Relaxed structures from a DFT study of these cases:
- Pt on Si's site with added H near the interface of Si4O5N2 on Si(001)
- Pt on Si's site near the interface of Si4O5N2 on Si(001)

They can include metastable forms and reference structures, such as a clean host or a free molecule. Learned potentials proposed many of the starting structures, and made any amorphous part.

A periodic cell (H7N22O54PtSi153, charge -2, net moment 1 μB), relaxed in HSE06:
237
Lattice="11.5491 0 0 0 11.5491 0 -0.5436 -0.5228 28.8671" pbc="T T T"
O 10.914 7.285 0.153
O 3.298 11.321 0.333
O 0.392 11.357 0.319
Si 10.299 11.418 0.524
Si 9.303 3.83 0.572
O 5.143 6.036 0.607
Si 4.939 11.251 0.632
Si 2.197 3.569 0.662
Si 4.572 7.546 0.675
Si 5.182 3.294 0.834
Si 9.477 7.449 1
Si 2.274 7.594 1.042
Si 1.845 11.356 1.135
Si 9.568 1.79 1.832
O 5.566 8.085 1.843
Si 5.466 5.245 2.049
Si 1.802 5.529 2.039
Si 9.559 9.578 1.977
Si 5.481 1.462 2.135
Si 1.846 1.834 2.239
Si 9.383 5.516 2.224
Si 5.535 9.671 2.301
Si 1.819 9.432 2.397
Si 7.582 1.724 3.271
Si 11.364 1.865 3.423
Si 7.394 5.607 3.42
Si 11.407 5.566 3.43
Si 7.62 9.656 3.403
Si 3.652 5.567 3.522
Si 11.341 9.461 3.533
Si 3.702 1.729 3.642
Si 3.692 9.573 3.754
Si 7.499 3.654 4.74
Si 7.502 7.611 4.714
Si 7.586 -0.059 4.83
Si 11.36 7.501 4.823
Si 11.368 11.457 4.797
Si 3.707 3.692 4.926
Si 11.39 3.715 4.861
Si 3.702 7.519 4.888
Si 3.645 11.455 5.067
Si 9.412 7.538 6.145
Si 9.481 -0.092 6.205
Si 1.753 3.695 6.245
Si 5.65 3.681 6.228
Si 9.427 3.715 6.153
Si 1.738 7.542 6.2
Si 5.645 7.562 6.197
Si 5.662 11.435 6.236
Si 1.671 -0.104 6.27
Si 9.426 5.632 7.543
Si 1.714 9.482 7.55
Si 9.451 9.486 7.515
Si 1.73 1.798 7.623
Si 5.633 1.779 7.607
Si 9.473 1.822 7.565
Si 1.754 5.637 7.592
Si 5.653 5.635 7.568
Si 5.62 9.489 7.565
Si 3.683 1.767 8.935
Si 7.561 1.795 8.932
Si 11.359 5.639 8.932
Si 3.703 5.655 8.938
Si 3.653 9.507 8.887
Si 7.547 9.499 8.914
Si 11.36 9.491 8.915
Si 11.371 1.791 8.97
Si 7.546 5.646 8.955
Si -0.148 -0.152 10.32
Si 3.662 -0.15 10.297
Si 7.56 -0.124 10.285
Si -0.168 3.709 10.308
Si 3.685 3.695 10.276
Si 7.516 3.704 10.29
Si -0.161 7.588 10.282
Si 3.662 7.615 10.285
Si 7.528 7.592 10.29
Si 5.616 -0.108 11.604
Si 9.436 3.654 11.625
Si 9.47 7.616 11.628
Si 5.59 7.741 11.633
Si 9.473 -0.164 11.673
Si 1.774 3.672 11.661
Si 5.591 3.737 11.657
Si 1.742 7.61 11.687
Si 1.771 11.332 11.716
Si 9.469 5.626 12.852
Si 5.503 5.763 12.868
Si 5.552 1.78 13.005
Si 9.442 1.752 13.043
Si 1.763 5.616 12.976
Si 1.756 1.742 13.053
Si 9.497 9.492 13.086
Si 5.615 9.652 13.08
Si 1.953 9.461 13.173
Si 7.494 5.79 14.047
Si -0.218 5.437 14.251
Si -0.187 1.685 14.427
Si 7.475 1.719 14.364
Si 3.674 5.723 14.368
Si -0.083 9.403 14.356
Si 7.567 9.632 14.444
Si 3.67 1.804 14.45
Pt 3.868 9.376 14.598
Si 7.308 3.853 15.27
Si -0.135 7.36 15.534
Si 7.462 7.566 15.591
H 5.137 9.302 15.57
Si 3.587 3.805 15.727
Si -0.178 -0.268 15.794
Si 3.734 -0.14 15.757
Si -0.285 3.587 15.813
Si 7.601 -0.033 16.027
Si 3.648 7.491 15.976
Si 9.047 3.851 16.73
Si 9.443 7.076 16.742
Si 5.603 4.422 16.787
Si 1.762 0.196 16.982
H 1.667 1.694 17.026
Si 1.648 6.803 16.958
Si 5.706 6.762 16.962
Si 1.665 4.335 17.056
Si 5.531 -0.028 17.277
Si 9.667 -0.05 17.442
N 9.276 5.418 17.405
O 8.29 2.752 17.773
O 5.353 10.134 18.22
O 6.025 3.93 18.341
O 1.322 7.768 18.272
N 5.643 1.334 18.444
N 9.733 7.628 18.393
O 9.452 10.232 18.448
O 10.224 1.094 18.53
O 6.28 6.927 18.514
Si 6.888 2.584 18.595
O 1.958 3.679 18.55
Si 9.687 6.008 18.927
Si 1.831 -0.06 19.319
Si 9.368 8.933 19.395
O 11.112 5.455 19.471
Si 4.41 9.941 19.537
N 3.54 -0.107 19.63
O 3.397 8.666 19.558
Si 1.794 8.355 19.682
Si 4.528 1.311 19.783
Si 7.133 7.052 19.871
Si 10.856 1.3 20.02
N 1.029 1.472 19.952
Si 1.902 3.021 20.022
N 7.786 8.659 20.009
N 1.176 9.979 20.037
O 7.4 2.305 20.104
N 8.485 5.925 20.128
N 3.463 2.512 20.577
O 1.355 7.097 20.717
O 10.36 9.019 20.739
O 7.538 -0.316 20.834
Si 0.44 5.702 20.812
O 5.389 9.692 20.808
O 10.599 -0.019 20.913
O 10.139 2.47 20.901
H 6.158 6.835 20.947
O 1.31 4.289 20.971
Si 6.99 9.728 21.056
Si 7.029 1.178 21.223
Si -0.108 10.18 21.153
N 5.353 1.158 21.344
Si 9.011 5.637 21.721
N 10.742 5.869 22.035
H 2.892 0.505 22.097
Si 3.863 1.6 22.06
O 8.637 4.146 22.223
Si 9.239 2.652 22.253
O 7.973 1.651 22.453
O 8.09 6.66 22.584
O 7.289 9.243 22.594
O 0.531 10.352 22.659
Si 7.213 7.796 23.307
O 5.626 7.407 23.377
O 3.937 2.037 23.639
O 10.143 2.424 23.57
H 1.321 4.826 23.69
Si 10.945 6.161 23.715
O 10.775 7.744 24.077
Si 0.998 10.877 24.14
H 7.075 4.378 24.346
N 0.845 5.463 24.314
O 3.222 8.072 24.347
O 2.496 -0.065 24.372
O 9.646 5.533 24.474
O 0.036 0.531 24.616
Si 4.704 7.503 24.698
Si 3.574 1.038 24.904
Si 10.478 1.651 24.939
N 7.812 7.747 24.918
N 0.875 9.472 25.115
N 7.109 4.951 25.176
Si 8.377 6.094 25.312
Si 10.902 8.747 25.346
O 4.899 0.259 25.42
O 4.606 6.024 25.39
Si 2.189 8.488 25.546
O 9.78 9.899 25.469
O 9.211 0.906 25.622
N 5.365 8.619 25.828
O 11.007 2.757 25.982
Si 1.34 5.54 25.961
Si 7.046 8.83 26.034
N 7.262 10.552 26.037
O 3.042 1.956 26.128
Si 5.74 5.143 26.178
O 1.81 7.064 26.224
Si 8.893 11.007 26.268
O 2.472 4.465 26.386
Si 5.912 -0.086 26.656
O 10.899 7.901 26.718
O 2.947 9.366 26.657
N 5.097 3.675 26.802
N 8.868 6.17 26.936
Si 3.402 3.289 27.013
N -0.007 5.242 26.998
Si 4.44 9.098 27.182
O 6.457 1.295 27.304
Si -0.403 3.602 27.345
O 6.303 6.026 27.429
Si 10.458 6.504 27.42
O 7.442 8.38 27.549
Si 6.065 2.748 27.94
Si 7.632 6.801 27.947
N 5.083 10.536 27.884
O 9.214 11.006 27.859
O 0.712 2.843 28.218
O 4.363 7.892 28.234
O 9.872 3.581 28.302
O 7.425 3.416 28.496
H 1.216 7.298 28.549
N 3.184 2.997 28.726

A periodic cell (H7N22O54PtSi153, charge -1), relaxed in HSE06:
237
Lattice="11.5491 0 0 0 11.5491 0 -0.5436 -0.5228 28.8671" pbc="T T T"
O 10.913 7.296 0.167
O 3.289 11.332 0.335
O 0.382 11.366 0.324
Si 10.291 11.428 0.524
Si 9.298 3.841 0.579
O 5.128 6.042 0.606
Si 4.929 11.258 0.63
Si 2.194 3.571 0.656
Si 4.558 7.552 0.674
Si 5.181 3.299 0.833
Si 9.471 7.458 1.006
Si 2.26 7.604 1.042
Si 1.835 11.366 1.136
Si 9.555 1.799 1.833
O 5.542 8.089 1.854
Si 5.452 5.253 2.047
Si 1.786 5.535 2.033
Si 9.545 9.589 1.976
Si 5.468 1.469 2.137
Si 1.831 1.845 2.241
Si 9.368 5.526 2.23
Si 5.518 9.678 2.3
Si 1.804 9.442 2.398
Si 7.566 1.738 3.268
Si 11.346 1.88 3.425
Si 7.375 5.624 3.414
Si 11.392 5.574 3.433
Si 7.603 9.67 3.398
Si 3.634 5.578 3.517
Si 11.324 9.475 3.534
Si 3.687 1.742 3.641
Si 3.675 9.586 3.754
Si 7.472 3.673 4.73
Si 7.48 7.627 4.708
Si 11.347 -0.077 4.797
Si 7.566 -0.044 4.825
Si 11.339 7.513 4.821
Si 3.683 3.706 4.924
Si 11.361 3.727 4.87
Si 3.681 7.531 4.884
Si 3.626 -0.079 5.065
Si 9.386 7.552 6.139
Si 5.643 -0.097 6.232
Si 9.457 -0.075 6.201
Si 1.73 3.708 6.245
Si 5.627 3.7 6.221
Si 9.383 3.735 6.154
Si 1.718 7.554 6.196
Si 5.625 7.578 6.192
Si 1.651 -0.089 6.266
Si 9.387 5.653 7.547
Si 1.69 9.497 7.54
Si 9.419 9.501 7.505
Si 1.704 1.81 7.622
Si 5.607 1.799 7.599
Si 9.419 1.84 7.562
Si 1.726 5.652 7.59
Si 5.627 5.652 7.562
Si 5.599 9.505 7.557
Si 3.664 1.787 8.928
Si 11.325 1.834 8.941
Si 3.679 5.671 8.931
Si 11.326 5.657 8.924
Si 3.63 9.525 8.875
Si 7.52 9.516 8.913
Si 11.328 9.512 8.894
Si 7.514 1.797 8.952
Si 7.505 5.666 8.966
Si 3.645 -0.134 10.283
Si 7.497 -0.129 10.315
Si 11.319 -0.109 10.263
Si -0.187 3.733 10.307
Si 3.671 3.713 10.271
Si 7.498 3.719 10.293
Si 3.639 7.636 10.272
Si 7.489 7.62 10.301
Si 11.341 7.612 10.262
Si 1.697 -0.109 11.606
Si 9.422 3.672 11.627
Si 1.707 7.626 11.643
Si 9.434 7.635 11.626
Si 5.555 -0.156 11.666
Si 9.428 -0.142 11.671
Si 1.765 3.711 11.658
Si 5.575 3.732 11.655
Si 5.545 7.75 11.652
Si 9.469 5.645 12.849
Si 5.512 5.761 12.858
Si 1.737 1.773 13.039
Si 5.552 1.774 13.002
Si 9.432 1.769 13.045
Si 1.752 5.661 12.971
Si 1.747 9.58 13.002
Si 9.391 9.511 13.078
Si 5.49 9.611 13.212
Si 7.499 5.8 14.046
Si -0.217 5.465 14.254
Si 3.686 5.781 14.343
Si -0.184 9.433 14.324
Si -0.19 1.708 14.425
Si 7.472 1.721 14.372
Si 3.668 1.758 14.425
Pt 3.534 9.288 14.537
Si 7.504 9.632 14.49
Si 7.331 3.861 15.264
H 2.172 9.004 15.355
Si -0.082 7.391 15.53
Si 7.529 7.559 15.605
Si 3.603 3.818 15.718
Si 3.744 -0.252 15.753
Si -0.184 -0.25 15.78
Si -0.268 3.612 15.811
Si 7.624 -0.033 16.042
Si 3.804 7.537 16.084
Si 9.068 3.863 16.732
Si 5.628 4.417 16.779
Si 9.51 7.082 16.764
Si 1.773 0.128 16.982
H 1.806 1.632 16.985
Si 5.824 6.747 17
Si 1.719 6.837 16.969
Si 1.693 4.348 17.057
Si 5.574 -0.09 17.284
N 9.309 5.423 17.414
Si 9.686 -0.052 17.456
O 8.301 2.749 17.749
O 5.376 10.083 18.222
O 6.023 3.897 18.324
O 1.345 7.776 18.281
N 5.645 1.304 18.406
N 9.772 7.625 18.413
O 10.239 1.099 18.528
O 1.977 3.668 18.537
O 9.48 10.224 18.45
Si 6.9 2.557 18.57
O 6.342 6.891 18.552
Si 9.718 6.004 18.947
Si 1.849 -0.081 19.331
Si 9.397 8.931 19.413
O 11.144 5.445 19.478
Si 4.432 9.917 19.55
N 3.562 -0.129 19.608
O 3.418 8.645 19.57
Si 1.813 8.345 19.706
Si 4.543 1.293 19.769
N 1.05 1.459 19.934
Si 7.179 7.041 19.917
Si 10.875 1.298 20.02
Si 1.924 3.01 20.014
N 7.816 8.652 20.024
O 7.415 2.273 20.072
N 8.523 5.915 20.148
N 1.2 9.969 20.058
N 3.485 2.494 20.558
O 1.378 7.083 20.724
O 7.562 -0.329 20.829
Si 0.463 5.686 20.828
O 10.384 9.018 20.755
O 5.414 9.683 20.816
O 10.617 -0.023 20.904
O 10.16 2.47 20.896
O 1.335 4.271 20.965
H 6.188 6.832 20.977
Si 7.016 9.72 21.072
Si 7.051 1.165 21.213
Si -0.09 10.182 21.174
N 5.373 1.143 21.322
Si 9.041 5.629 21.747
N 10.77 5.857 22.05
H 2.918 0.489 22.083
Si 3.886 1.587 22.052
O 8.656 4.137 22.232
Si 9.262 2.646 22.255
O 7.99 1.649 22.437
O 8.112 6.664 22.587
O 7.31 9.24 22.607
O 0.539 10.371 22.673
Si 7.229 7.792 23.321
O 5.641 7.407 23.382
O 3.96 2.029 23.625
O 10.17 2.406 23.563
H 1.304 4.78 23.73
Si 10.965 6.16 23.733
O 10.794 7.743 24.089
Si 1.009 10.886 24.16
N 0.861 5.461 24.329
O 3.231 8.072 24.349
O 2.511 -0.059 24.368
H 7.086 4.372 24.358
O 9.654 5.534 24.477
O 0.056 0.54 24.65
Si 4.713 7.503 24.701
Si 3.588 1.042 24.902
Si 10.484 1.654 24.95
N 7.826 7.744 24.929
N 0.884 9.477 25.123
N 7.119 4.95 25.184
Si 8.389 6.09 25.325
O 4.91 0.265 25.422
O 4.615 6.023 25.39
Si 10.911 8.751 25.356
Si 2.199 8.492 25.549
O 9.788 9.903 25.47
O 9.21 0.907 25.614
N 5.373 8.617 25.833
O 10.983 2.779 25.986
Si 1.349 5.547 25.978
Si 7.053 8.83 26.041
N 7.267 10.552 26.039
O 3.05 1.966 26.116
Si 5.747 5.144 26.183
O 1.816 7.073 26.232
Si 8.896 11.01 26.267
O 2.48 4.472 26.399
Si 5.919 -0.084 26.66
O 10.901 7.909 26.73
O 2.957 9.375 26.655
N 5.103 3.676 26.805
N 8.876 6.168 26.948
Si 3.408 3.292 27.014
N 0.001 5.251 27.014
Si 4.447 9.101 27.183
O 6.464 1.296 27.311
Si -0.405 3.612 27.354
O 6.307 6.029 27.434
Si 10.464 6.512 27.434
O 7.449 8.382 27.555
Si 6.071 2.75 27.942
N 5.085 10.541 27.888
O 9.213 11.018 27.859
Si 7.635 6.802 27.952
O 0.715 2.838 28.208
O 4.362 7.898 28.239
O 9.883 3.596 28.328
O 7.43 3.423 28.493
H 1.204 7.318 28.55
N 3.184 2.995 28.726
